With Boltzmann transport in two models of scattering (r²SCAN's bands fitted to HSE06's, with spin-orbit coupling), we obtain for BiSb3Te6 (R3m, No. 160) (temperature: 300, bands: hse06, doping: 19) a two-signed thermopower at 300 K of 0.0 μV K⁻¹.